Simulation summary

InN [P63mc], slip by 1/3[1-100] on (0001), in the glide set, with 2×10²⁰ free electrons per cm³ by r²SCAN -> Burgers vector magnitude of the slip 2.048 angstrom
bare Cu(111) versus amorphous Si3N4 with 4.3 NH2 and 4.3 NH per nm², initial uptake of bis(cyclopentadienyl)cobalt with no inhibitor, precursor at 10 Pa by transition-state theory on rev-vdW-DF2//r2SCAN+rVV10 (no better than guessing on published processes) (remark: this method missed its lab check on sticking probabilities; first steps on ideal surfaces, not a film's selectivity; one patch of a glass that a learned potential made; the slab has a lower form; this approach missed its lab check on selectivity; uptake on Cu(111) may be too high; uptake on Si3N4 may be too low) -> log10 of the relative uptake rate on Cu(111) versus Si₃N₄ at 150 °C 14.1, log10 of the relative uptake rate on Cu(111) versus Si₃N₄ at 250 °C 11.2, log10 of the relative uptake rate on Cu(111) versus Si₃N₄ at 350 °C 8.6